First-principles data

| crystal | symmetry | system | theory | CBM effective mass [m₀] |
|---|---|---|---|---|
| BiPb<sub>2</sub>TaO<sub>6</sub> | C2/m, No. 12 | - | mBJ | 0.59 |
| KAgSeO<sub>6</sub> | P312, No. 149 | at 12 GPa | PBEsol+D3(BJ) | 2.22 |
| CaCdF4 | P4/mmm | -1.6% biaxial strain in the (100) plane | LDA | 0.49 |
| thortveitite-type In<sub>2</sub>Si<sub>2</sub>O<sub>7</sub> | - | - | PBE | 0.35 |